Cl6KPb2Rb (Amm2, No. 38) | r2SCAN+rVV10 | electron band mass 0.46 mₑ